Si dangling-bond center (•Si≡N3) with its Si replaced by Sb near the interface between SiO2 and the underlying Si3N4, 2.0 angstroms inside the Si3N4 (amorphous) from interface 1
functional: TASK
remark: one site in one model; the defect moves or rebonds away from this site; the same calculation in HSE06 missed its lab check
transition level above valence band of amorphous Si3N4 (0/-2): 3.31 eV